Calculated properties

HSE06@PBE gives a (11-20) slab of ordered Mg0.25Zn0.75O (P3m1) (4.8 Å thin film) an electron affinity (EA) of 3.52 eV.
DFT-LDA predicts that a (11-20) slab of Al2NP (P3m1) (5.2 Å thin film) has an electron affinity (EA) of 4.09 eV.
AM05 predicts that a (001) slab of moganite (SiO2) (C2/c) (13.7 Å thin film) has an electron affinity (EA) of 4.70 eV. In experiments on SiO2 (amorphous), the electron affinity is 0.9 eV (300 K, approximate).
DFT-LDA predicts that a two-dimensional crystal of 1T-SnSe2 (P-3m1) (thickness 1 layer) has an electron affinity (EA) of 5.52 eV. Measurements on SnSe2 (P-3m1) find an electron affinity of 5.18 eV (n-type).